| Crystal | Space group | System | Functional | Remark | Result |
|---|---|---|---|---|---|
| Al5P3As2 | Imm2 | - | PBEsol | - | average volume per atom 21 Å³ per atom |
| ordered Sc0.5Al0.5N | I4_1/amd | -4.5% biaxial strain in the (110) plane | r2SCAN+rVV10 | - | average volume per atom 9 Å³ per atom |
| Zr2Co | I4/mcm | - | TPSS | - | mean density of states in a window of roughly ±0.4 eV centred on EF 1.123 states/eV per atom |
| B2Ga3P3Sb2 | R3m | -0.5% biaxial strain in the (0001) plane | PET-OMAD-S (machine-learned potential) | - | strain energy per atom 0.520 meV/atom; average in-plane stress (tensile positive) -0.855 GPa |
| Ga4S2Se3 | C2/m | - | LDA | doubtful: it includes the strain energy of another functional's geometry | formation enthalpy -0.5 eV/atom |
| ordered Mg0.25Hg0.5Zn0.25Te | Pmm2 | - | r2SCAN+D3(BJ) | - | formation enthalpy -0.5 eV/atom |
| Co2InY2 | Immm | - | HISS | doubtful: the cell isn't fully relaxed | average volume per atom 22 Å³ per atom |
| Rb2NbSeI2Br3 | Fmm2 | - | r2SCAN | - | average volume per atom 36 Å³ per atom |